DFT results

Calculations on H interstitial defect in the vicinity of the monoclinic HfO₂(001)/a-SiO₂ interface (distance to interface 2 = 0.2 Å, in a-SiO₂, CN(O) = 1 at q = +2, CN(Hf) = 1 and CN(Si) = 1 at q = -1) with r2SCAN (remark: one site in one model; one charge is only metastable; the same calculation in HSE06 missed its lab check) yield a transition level above valence band of monoclinic HfO2 (+2/+1) of -0.99 eV.